Computed values

We ran HSE06 on Mg2MnGa3 in R-3m and found that its theoretical VBM–CBM gap is 0.0 eV.
We ran mTASK on tetragonal ordered Ga₀.₂Al₀.₈P in I4̄m2 and found that its direction-averaged hole mass m_h (harmonic mean) is 0.373 m₀.
When orthorhombic Cd₃HgS₃Se in Amm2 is calculated with PBEsol+U, the mean atomic volume is 26 A^3/atom.
When tetragonal Fe₂PtGa₃ in P4/mmm is calculated with SevenNet-0 (machine-learned potential), the mean atomic volume is 13 A^3/atom.
When monoclinic CaGa₄O₇ in C2/c (+1% uniaxial strain parallel to [010]) is calculated with r2SCAN, the elastic strain energy is 0.504 meV/atom and the axial stress under uniaxial loading (tensile positive) is 1.213 GPa.
When cubic ordered RuSi₁.₅Ge₀.₅ in Pn3̄m is calculated with r2SCAN, the mean atomic volume is 15 A^3/atom.
When trigonal BeCdHgSe₃ in P3m1 is calculated with MACE-MPA-0 (machine-learned potential), the E_form is -0.4 eV atom⁻¹.
When Ti3SeTe5 in P3m1 is calculated with HSE06+D3(BJ) (remark: doubtful: it includes the strain energy of another functional's geometry), the E_form is -0.9 eV atom⁻¹.
When tetragonal FeCo₂PdNi₄ in P4̄m2 is calculated with SevenNet-l3i5 (machine-learned potential) (remark: without LO-TO splitting), the maximum zone-center phonon frequency (no LO-TO splitting) is 278 cm⁻¹.
We ran HSE06+D3 on tetragonal SiH₈ in I4̄m2 and found that its frequency of the lowest Γ-point optical mode (negative values denote imaginary frequencies) is 74.02 cm⁻¹.
We ran r2SCAN+SOC on tetragonal BaZnCd₆ in P4/mmm (biaxial ε_∥ = +2%, (110) plane) and found that its electronic density of states near the Fermi level (within about 0.2 eV) is 0.455 states/eV per atom.
When ε-TeI₄ (+2.25% uniaxial strain parallel to [001]) is calculated with r2SCAN+D3(BJ), the a is 16.90 Å, the c-axis length is 12.12 Å, the ρ_calc is 4.879 g/cc, the ⟨d_NN⟩ is 2.871 Å, the distance from tellurium to the closest atom in its first coordination shell is 2.775 Å and the longest center-to-vertex distance in the Te coordination polyhedron is 2.786 Å. Experiment gives unstrained TeI4 (tetragonal, I41/amd) a = 16.12, c = 11.2 Å (X-ray diffraction) and a density of 5.7 g/cm³.